Simulation summary

Within PBE0-D3(BJ), the gas-phase reaction Mg(acac)2(NMe3) → Mg(acac)2 + NMe3 (acac: acetylacetonato) is found to have a Mg-N bond length to the leaving ligand in the reactant of 2.207 angstrom, a sum of Wiberg-Mayer bond orders to the leaving ligand of 0.11, a relaxed bond force constant k_relaxed for the bond that dissociates of 73 N/m, a QTAIM charge of the leaving ligand in the reactant of 0.02 e and a vertical bond dissociation energy, electronic energy only of 122 kJ mol⁻¹.